DFT results

CuTaS₃ (P2₁/m) by r2SCAN+rVV10 -> Cu–S nearest-neighbor distance 2.23 Å, Ta–S nearest-neighbor distance 2.26 Å